Calculated properties

Calculations on the aqueous cleavage of the Ge-Ge bond of Ge(GeH3)(OH)2-GeH3 (a cluster model of germanium) by water (3 further explicit waters, in pure water, associative path) with LC-ωPBE-D3(BJ)/SMD//B3LYP-D4 (remark: this method missed its lab check; the change with temperature is unreliable; ωB97M-V's barriers for Ge and SiGe are far above those from measured etch rates) yield a log10 k (Eyring, per bond, k in s⁻¹, 80 °C, pure water) of -10.8 and a log10 k (Eyring, per bond, k in s⁻¹, 160 °C, pure water) of -8.1.
Calculations on HF-assisted hydrolysis of the Ge–Si bond in the SiGe cluster model GeH2(SiH3)-SiH3 in aqueous solution (3 further explicit waters, etchant at 1 mol/L, direct path with no adduct) with LC-ωPBE-D3(BJ)/SMD//B3LYP-D4 (remark: this method missed its lab check; the change with temperature is unreliable; ωB97M-V's barriers for Ge and SiGe are far above those from measured etch rates) yield a lg(k/s⁻¹) per bond from Eyring theory at 80 °C and c(etchant) = 1 mol/L of -16.7.